DFT results

| Compound | Case | Theory | Remark | Result |
|---|---|---|---|---|
| polar Pca2₁ Hf0.5Zr0.5O2 with cation-site fractions of 6.25% Y and 3.12% W | stress-free, one Zr15Hf14Y2WO64 SQS, monodomain, 1 = long axis, 3 = polarization direction with fluorite as the nonpolar reference | DFT (LDA) | not checked against measurements | piezoelectric constant e33 -1.64 C/m²; piezoelectric constant e31 -1.34 C/m²; piezoelectric constant e32 -1.52 C/m²; piezoelectric constant e15 -0.16 C/m²; piezoelectric constant e24 0.75 C/m² |
| polar Pca2₁ HfO2 with cation-site fractions of 12.5% Sc and 6.25% W | stress-free, one Hf26Sc4W2O64 SQS, monodomain, 1 = long axis, 3 = polarization direction with fluorite as the nonpolar reference | DFT-PBEsol | not checked against measurements | piezoelectric constant e33 -1.53 C/m²; piezoelectric constant e31 -2.17 C/m²; piezoelectric constant e32 -1.64 C/m²; piezoelectric constant e15 -0.38 C/m²; piezoelectric constant e24 0.62 C/m² |
| o-ZrO2 (Pca2_1) anion-codoped with N (3.12% of the anion sites) and Cl (3.12% of the anion sites) | fully relaxed Zr32O60N2Cl2 supercell, single-domain, x_1 along the long axis and x_3 along P, with P referenced to fluorite | DFT-r2SCAN | not checked against measurements | piezoelectric constant e33 -1.44 C/m²; piezoelectric constant e31 -2.08 C/m²; piezoelectric constant e32 -2.00 C/m²; piezoelectric constant e15 -0.37 C/m²; piezoelectric constant e24 0.63 C/m² |
| Si-substituted wurtzite Zn0.67Mg0.33O (cation-site fraction 4.17%) with compensating cation vacancies (cation-site fraction 4.17%) | fully relaxed, single Zn28Mg16Si2O48 SQS, single domain | DFT (LDA) | not checked against measurements | piezoelectric constant e33 1.51 C/m²; piezoelectric constant e31 -0.56 C/m²; piezoelectric constant e15 -0.45 C/m²; piezoelectric constant e31,f of a clamped film -1.42 C/m² |
| polar Pca2₁ Hf0.5Zr0.5O2 with cation-site fractions of 3.12% Ga and 3.12% P | stress-free, one Hf15Zr15GaPO64 SQS, monodomain, 1 = long axis, 3 = polarization direction with fluorite as the nonpolar reference | DFT-r2SCAN | not checked against measurements | piezoelectric constant e33 -1.54 C/m²; piezoelectric constant e31 -2.50 C/m²; piezoelectric constant e32 -1.98 C/m²; piezoelectric constant e15 -0.33 C/m²; piezoelectric constant e24 0.69 C/m² |
| polar orthorhombic (Pca21) Hf0.5Zr0.5O2 with Pr on 6.25% of the cation sites and compensating vacancies on 1.56% of the O sites | stress-free, one quasi-random Hf15Zr15Pr2O63 cell, single domain, axis 1 the long one and 3 along the polarization as counted from fluorite | DFT-r2SCAN | not checked against measurements | piezoelectric constant e33 -1.43 C/m²; piezoelectric constant e31 -1.80 C/m²; piezoelectric constant e32 -1.72 C/m²; piezoelectric constant e15 -0.33 C/m²; piezoelectric constant e24 0.63 C/m² |
| wurtzite GaN alloyed with Ca and Si at 16.7% and 16.7% of the cation sites, respectively | single-domain (0001) epitaxial film, 0% biaxial strain, alloy modeled by one Ga32Ca8Si8N48 SQS | DFT-PBEsol | not checked against measurements | piezoelectric constant e33 0.76 C/m²; piezoelectric constant e31 -0.46 C/m²; piezoelectric constant e15 -0.31 C/m²; piezoelectric constant e31,f of a clamped film -0.73 C/m² |
| polar orthorhombic (Pca21) Hf0.5Zr0.5O2 with La on 6.25% of the cation sites, Gd on 6.25% of the cation sites and compensating vacancies on 3.12% of the O sites | stress-free, one quasi-random Hf14Zr14La2Gd2O62 cell, single domain, axis 1 the long one and 3 along the polarization as counted from fluorite | DFT-r2SCAN | not checked against measurements | piezoelectric constant e33 -0.83 C/m²; piezoelectric constant e31 -0.74 C/m²; piezoelectric constant e32 -1.05 C/m²; piezoelectric constant e15 0.08 C/m²; piezoelectric constant e24 0.67 C/m² |
| wurtzite ZnO with Cd on 8.33% of the cation sites | (0001) film at -1% biaxial strain, one quasi-random Zn44Cd4O48 cell, single domain | DFT (LDA) | not checked against measurements | piezoelectric constant e33 1.24 C/m²; piezoelectric constant e31 -0.77 C/m²; piezoelectric constant e15 -0.58 C/m²; piezoelectric constant e31,f of a clamped film -1.41 C/m² |
| polar Pca2₁ HfO2 with cation-site fractions of 3.12% Y and 3.12% V | stress-free, one Hf30YVO64 SQS, monodomain, 1 = long axis, 3 = polarization direction with fluorite as the nonpolar reference | DFT-HSE06 | not checked against measurements | piezoelectric constant e33 -1.52 C/m²; piezoelectric constant e31 -2.54 C/m²; piezoelectric constant e32 -1.60 C/m²; piezoelectric constant e15 -0.57 C/m²; piezoelectric constant e24 0.50 C/m² |
| polar Pca2₁ HfO2 with cation-site fractions of 3.12% Ba and 3.12% W | stress-free, one Hf30BaWO64 SQS, monodomain, 1 = long axis, 3 = polarization direction with fluorite as the nonpolar reference | DFT-PBEsol | not checked against measurements | piezoelectric constant e33 -1.56 C/m²; piezoelectric constant e31 -2.25 C/m²; piezoelectric constant e32 -1.48 C/m²; piezoelectric constant e15 -0.27 C/m²; piezoelectric constant e24 0.73 C/m² |
| ZrO2 in the polar orthorhombic Pca2_1 structure with La replacing 6.25% and Sc replacing 6.25% of the cations, charge-balanced by vacancies on 3.12% of the O sites | stress-free, one Zr28La2Sc2O62 SQS, monodomain, 1 = long axis, 3 = polarization direction with fluorite as the nonpolar reference | DFT-PBEsol | not checked against measurements; a more distorted form of the stress-free polar phase is lower | piezoelectric constant e33 -1.28 C/m²; piezoelectric constant e31 -0.86 C/m²; piezoelectric constant e32 -1.50 C/m²; piezoelectric constant e15 -0.08 C/m²; piezoelectric constant e24 0.68 C/m² |
| Hf0.5Zr0.5O2:(Sc,H) in the polar Pca2₁ phase, 3.12% cation-site Sc and 1.56% anion-site H | stress-free, one Zr16Hf15ScO63H SQS, monodomain, 1 = long axis, 3 = polarization direction with fluorite as the nonpolar reference | DFT-PBEsol | not checked against measurements | piezoelectric constant e33 -1.36 C/m²; piezoelectric constant e31 -1.47 C/m²; piezoelectric constant e32 -1.54 C/m²; piezoelectric constant e15 -0.24 C/m²; piezoelectric constant e24 0.69 C/m² |
| HfO2:(V,N) in the polar Pca2₁ phase, 12.5% cation-site V and 6.25% anion-site N | stress-free, one Hf28V4O60N4 SQS, monodomain, 1 = long axis, 3 = polarization direction with fluorite as the nonpolar reference | DFT-r2SCAN | not checked against measurements | piezoelectric constant e33 -2.00 C/m²; piezoelectric constant e31 -3.01 C/m²; piezoelectric constant e32 -1.31 C/m²; piezoelectric constant e15 -0.56 C/m²; piezoelectric constant e24 0.47 C/m² |
| polar Pca2₁ Hf0.5Zr0.5O2 with cation-site fractions of 3.12% Al and 3.12% P | stress-free, one Hf15Zr15AlPO64 SQS, monodomain, 1 = long axis, 3 = polarization direction with fluorite as the nonpolar reference | DFT-HSE06 | not checked against measurements | piezoelectric constant e33 -1.58 C/m²; piezoelectric constant e31 -2.38 C/m²; piezoelectric constant e32 -1.71 C/m²; piezoelectric constant e15 -0.42 C/m²; piezoelectric constant e24 0.35 C/m² |
| polar Pca2₁ HfO2 with cation-site fractions of 9.38% Ga and 9.38% V | stress-free, one Hf26Ga3V3O64 SQS, monodomain, 1 = long axis, 3 = polarization direction with fluorite as the nonpolar reference | DFT-r2SCAN | not checked against measurements; functionals disagree widely | piezoelectric constant e33 -2.71 C/m² |
| wurtzite ZnS containing 41.7 at.% magnesium relative to total cations | fully relaxed, single Zn28Mg20S48 SQS, single domain | r²SCAN+rVV10 | not checked against measurements | piezoelectric constant e33 0.41 C/m²; piezoelectric constant e31 -0.22 C/m²; piezoelectric constant e15 -0.18 C/m²; piezoelectric constant e31,f of a clamped film -0.38 C/m² |
| wurtzite GaN with Li on 8.33% of the cation sites and Zr on 16.7% of the cation sites | stress-free, one quasi-random Ga36Zr8Li4N48 cell, single domain | DFT (LDA) | not checked against measurements | piezoelectric constant e33 1.94 C/m²; piezoelectric constant e31 -0.46 C/m²; piezoelectric constant e15 -0.34 C/m²; piezoelectric constant e31,f of a clamped film -1.32 C/m² |
| Ce-substituted wurtzite ZnO (cation-site fraction 2.08%) with compensating cation vacancies (cation-site fraction 2.08%) | fully relaxed, single Zn46CeO48 SQS, single domain | DFT-PBEsol | not checked against measurements | piezoelectric constant e33 1.28 C/m²; piezoelectric constant e31 -0.50 C/m²; piezoelectric constant e15 -0.40 C/m²; piezoelectric constant e31,f of a clamped film -1.11 C/m² |
| polar Pca2₁ HfO2 with cation-site fractions of 6.25% Sc and 6.25% V | stress-free, one Hf28Sc2V2O64 SQS, monodomain, 1 = long axis, 3 = polarization direction with fluorite as the nonpolar reference | DFT (LDA) | not checked against measurements | piezoelectric constant e33 -1.78 C/m²; piezoelectric constant e31 -2.27 C/m²; piezoelectric constant e32 -1.80 C/m²; piezoelectric constant e15 -0.35 C/m²; piezoelectric constant e24 0.91 C/m² |
| Pca2₁ Hf0.75Zr0.25O2 with 12.5% Y on cation sites, compensated by vacancies on 3.12% of O sites | stress-free, one Hf21Zr7Y4O62 SQS, monodomain, 1 = long axis, 3 = polarization direction with fluorite as the nonpolar reference | r²SCAN+rVV10 | not checked against measurements | piezoelectric constant e33 -0.73 C/m²; piezoelectric constant e31 -0.11 C/m²; piezoelectric constant e32 -1.07 C/m²; piezoelectric constant e15 0.21 C/m²; piezoelectric constant e24 0.69 C/m² |
| polar Pca2₁ HfO2 with cation-site fractions of 12.5% Sc and 6.25% Mo | stress-free, one Hf26Sc4Mo2O64 SQS, monodomain, 1 = long axis, 3 = polarization direction with fluorite as the nonpolar reference | DFT (LDA) | not checked against measurements | piezoelectric constant e33 -1.65 C/m²; piezoelectric constant e31 -1.82 C/m²; piezoelectric constant e32 -1.62 C/m²; piezoelectric constant e15 -0.31 C/m²; piezoelectric constant e24 0.70 C/m² |
| wurtzite GaN alloyed with Be and Zr at 25% and 25% of the cation sites, respectively | fully relaxed, single Ga24Be12Zr12N48 SQS, single domain | DFT-PBEsol | not checked against measurements | piezoelectric constant e33 1.69 C/m²; piezoelectric constant e31 -0.42 C/m²; piezoelectric constant e15 -0.16 C/m²; piezoelectric constant e31,f of a clamped film -1.20 C/m² |
| polar orthorhombic (Pca21) Hf0.5Zr0.5O2 with Tm on 6.25% of the cation sites and compensating vacancies on 1.56% of the O sites | stress-free, one quasi-random Hf15Zr15Tm2O63 cell, single domain, axis 1 the long one and 3 along the polarization as counted from fluorite | DFT-PBEsol | not checked against measurements | piezoelectric constant e33 -1.30 C/m²; piezoelectric constant e31 -1.22 C/m²; piezoelectric constant e32 -1.46 C/m²; piezoelectric constant e15 -0.18 C/m²; piezoelectric constant e24 0.70 C/m² |